Computed values

ωB97M-V/C-PCM//B3LYP-D4 gives the aqueous oxidation of the Si-Si bond of Si(OSiH3)3-SiH3 (a cluster model of silicon under its native oxide) by HO2⁻ (3 extra explicit H2O, [etchant] = 1 M, multistep oxidation pathway) (remark: this method missed its lab check; rough, as its top isn't a saddle) a maximum Gibbs energy rise from the reactants or any minimum to a later transition state at 25 °C of 37.6 kJ mol⁻¹ and a base-10 logarithm of the per-bond Eyring rate in s⁻¹ at 25 °C and an etchant concentration of 1 mol L⁻¹ of 6.2.
transition-state theory on r2SCAN+rVV10 predicts that MoCl5 adsorbed on a full inhibitor layer of bis(dimethylamino)dimethylsilane (bound by SiMe2(NMe2)2 + H* → SiC4H12N* + C2H7N; 2.1 per nm²) on amorphous SiO2 with 4.1 OH per nm² (1.45 nm² cell, gas at 10 Pa) (remark: not checked against measurements; one patch of a glass that a learned potential made; the slab has a lower form; with estimated vibrations) has a log10 of the equilibrium fractional coverage by the intact molecule at 400 °C, ignoring reactions of -7.0.